Simulation summary

[PBEsol+SOC] MoNi3Al2 (P4/mmm): DOS near E_F (about ±0.4 eV) = 0.667 states/eV per atom
[SCAN] Ga2AlPAs2 (P3m1): harmonic mean of the directional hole effective masses = 0.163 m_e
[HISS] MgScZnGa (Pmmm, #47): DOS near E_F (about ±0.2 eV) = 0.263 states/eV per atom, average v_F = 9.170 10⁵ m/s
[DFT-PBEsol] Li2ZrO3 (Cmmm): atomic volume = 10.6 Å³ per atom
[HSE06+D3(BJ)] HfSnSe4 (C2/m, #12), in the HfSnS4 lattice: calculated E_gap = 0.00 eV
[AM05] Ba2Ca3Ge (R-3m) (remark: doubtful: the average over energy may be far from the value at the Fermi level itself, and can even change the other way): DOS near E_F (about ±0.2 eV) = 1.059 states/eV per atom
[DFT-r2SCAN] fergusonite lanthanum niobate, biaxially strained by -1% in the (010) plane: static dielectric constant = 25.2; vs experiment: unstrained LaNbO4 (C2/c): static permittivity = 19.3 (ceramic, at microwave frequency)
[r2SCAN+SOC] V3Te (Pm-3m, #221): DOS near E_F (about ±0.2 eV) = 0.824 states/eV per atom, average v_F = 3.029 10⁵ m/s
[DFT-HSE06] V2In3 (C2/m, #12): calculated E_gap = 0.00 eV
[DFT-HSE06] MoIrPt (I4mm, #107) (remark: doubtful: it includes the strain energy of another functional's geometry): formation energy = -0.30 eV/atom
[BEEF-vdW] iron monostannide (FeSn) (Cmmm, #65): net magnetic moment μ = 1.01 Bohr magnetons per atom
[DFT-HSE06] Hf2TiRh9 (P-3m1, #164): incompressibility = 250 GPa
[DFT-HSE06] Al2GaB2P5 (Cm, #8): shortest Ga nearest-neighbour distance = 2.303 Å, largest Ga–ligand distance in the first coordination shell = 2.349 Å
[rSCAN] LiYTe2 (P-3m1, #164): calculated E_g (direct) = 2.098 eV
[DFT-HSE06] RbCsK3F5 (Cm, #8): CBM effective mass = 0.50 m_e
[r2SCAN+rVV10] MoNi2 (P6/mmm, #191): formation energy = -0.02 eV/atom
[DFT-r2SCAN] HfZr2PbO8 (I-42m, #121), external pressure of 7.5 GPa: change in cell volume = -3.709 %
[PBEsol+D3(BJ)] AgHg2BSe2S2 (Pmn21, #31) (remark: doubtful: it includes the strain energy of another functional's geometry): formation energy = -0.20 eV/atom
[HLE17] La2FeAlO6 (I4/m) (remark: not the ground state): net magnetic moment μ = 0.10 Bohr magnetons per atom
[M05] InAlPAs (Pmm2, #25), +1.5% [001] uniaxial strain: calculated E_g (direct) = 2.397 eV
[Stillinger-Weber (force field)] HgCd2SSe2 (P3m1): atomic volume = 26.9 Å³ per atom
[TASK] D022-Mn3Ga (I4/mmm): net magnetic moment μ = 0.88 Bohr magnetons per atom; vs experiment: saturation moment per atom = 0.1 μB (D0_22)
[DFT-r2SCAN] FrCdCl3 (Pm-3m, #221) (remark: without LO-TO splitting): highest optical phonon frequency at Γ = 220 1/cm
[DFT-PBEsol] SnPAsO6 (P312, #149), in the SnVAsO6 lattice: DOS near E_F (about ±0.2 eV) = 0.055 states/eV per atom